Simulation summary

transition-state theory on rev-vdW-DF2//r2SCAN+rVV10 (no better than guessing on published processes) gives the initial uptake of HfCl4 after the inhibitor acetylacetone (enol) (100 Pa; a full layer wherever it stays) on clean Co(0001) surface versus an a-SiO₂ surface with 4.1 OH groups per nm² (precursor supplied at 10 Pa) (remark: this method missed its lab check on sticking probabilities; first steps on ideal surfaces, not a film's selectivity; one patch of a glass that a learned potential made; the limits are for a further step that takes 1 s or no time; the slab has a lower form; this approach missed its lab check on selectivity; uptake on Co(0001) is rough) a lower bound on log10 of the ratio of uptake rates, Co(0001) to SiO₂, at 150 °C of -7.5, a lower bound on log10 of the ratio of uptake rates, Co(0001) to SiO₂, at 250 °C of -8.8, a lower bound on log10 of the ratio of uptake rates, Co(0001) to SiO₂, at 350 °C of -9.4, an upper bound of log_10(r_Co(0001)/r_SiO₂), r = uptake rate, at 150 °C of 0.0, an upper bound of log_10(r_Co(0001)/r_SiO₂), r = uptake rate, at 250 °C of 0.4 and an upper bound of log_10(r_Co(0001)/r_SiO₂), r = uptake rate, at 350 °C of 0.7.